* CH3CHCH* → CH3CCH* + H* on the Si-terminated TaSi2(10-12) surface: r²SCAN+rVV10//rev-vdW-DF2 (remark: the same calculation in rev-vdW-DF2 missed its lab check) activation barrier relative to the adsorbed reactant 0.73 eV
* Al(CH3)3(ads) → Al(CH3)2(ads) + CH3(ads) on Al3Sc(111) (Al/Sc termination, Al precoverage 16.4 nm⁻²), cell cross-section 1.16 nm^2: optB88-vdW//rev-vdW-DF2 (remark: the same calculation in rev-vdW-DF2 missed its lab check on clean surfaces' barriers; the surface itself rearranges; an adsorbed state may be short-lived; only an estimate, as no saddle converged; the top lies below the separated reactants or products) activation barrier relative to the adsorbed reactant -0.01 eV
* surface reaction CH3N(CH3)CH2CHN(CH3)CH3_ads → CH3N(CH3)CH2CN(CH3)CH3_ads + H_ads on NiAl(110), Al/Ni termination: RPBE//rev-vdW-DF2 activation barrier relative to the adsorbed reactant 1.06 eV
* the reaction SiHF2* → SiHF* + F* on Ni/Si-terminated NiSi(111): r²SCAN+rVV10//rev-vdW-DF2 (remark: the same calculation in rev-vdW-DF2 missed its lab check; the saddle has no imaginary mode on a rigid slab) activation barrier relative to the adsorbed reactant 0.51 eV
* CCCCC* → CCC* + C2* on Si-terminated NbSi2(10-12): r²SCAN+rVV10//rev-vdW-DF2 (remark: the same calculation in rev-vdW-DF2 missed its lab check; the surface itself rearranges) activation barrier relative to the adsorbed reactant 1.12 eV
* Ir(CO)* → Ir* + CO* step on aluminum/iridium-terminated IrAl(110): RPBE//rev-vdW-DF2 activation barrier relative to the adsorbed reactant 0.85 eV
* surface reaction Mo(NH2)Br2(ads) → Mo(NH)Br2(ads) + H(ads) on the Mo/N-terminated (001) plane of β-Mo2N: optB88-vdW//rev-vdW-DF2 (remark: the same calculation in rev-vdW-DF2 missed its lab check) activation barrier relative to the adsorbed reactant 1.51 eV
* the reaction BN(CH3)2* → N(CH3)2* + B* on Mo(111): rev-vdW-DF2 (remark: this method missed its lab check) activation barrier relative to the adsorbed reactant 1.10 eV
* surface reaction SiH3SiH(a) → SiH3(a) + SiH(a) over Si-terminated IrSi(011) (axes b < a < c): rev-vdW-DF2 (remark: this method missed its lab check) activation barrier relative to the adsorbed reactant 0.63 eV
* CH3Br* → CH3* + Br* on the Al-terminated Al3Ti(110) surface: r²SCAN+rVV10//rev-vdW-DF2 (remark: the same calculation in rev-vdW-DF2 missed its lab check) activation barrier relative to the adsorbed reactant 0.70 eV, ETS relative to the gas-phase reactant 0.32 eV
* SiH2* decomposition to SiH* + H* over Co/Si-terminated CoSi(100) with 12.8 atoms/nm² of predeposited silicon, cell cross-section 1.17 nm^2: optB88-vdW//rev-vdW-DF2 (remark: the same calculation in rev-vdW-DF2 missed its lab check on clean surfaces' barriers; the surface itself rearranges) activation barrier relative to the adsorbed reactant 0.89 eV, TS energy shift, covered minus clean surface, gas-referenced 1.12 eV
* *Ti(CH3) → *Ti(CH2) + *H on C54-TiSi2(111) (Si-terminated): RPBE//rev-vdW-DF2 (remark: the barrier may be too low, as DFT didn't follow the whole path) activation barrier relative to the adsorbed reactant 1.35 eV